{"compound": "amorphous InGaZnO4 (a-InGaZnO4)", "system": "Ga atom (bonded to 4 O; 3.65 Å from the defect) at an O vacancy (charge 0; the missing O was bonded to 2 In and 1 Zn; nearest metals In at 1.7 Å, In at 2.0 Å, Zn at 2.6 Å, Ga at 3.4 Å and Ga at 3.7 Å)", "method": "DFT-r2SCAN", "remark": "not checked against measurements; a learned potential made the glass; with the core hole its sign may differ", "Ga 1s binding energy shift in the initial-state approximation, relative to the Ga mean in the pristine film [eV]": 0.02, "initial-state Ga 1s core-level shift (CLS) from the same atom's binding energy in the pristine structure [eV]": 0.07}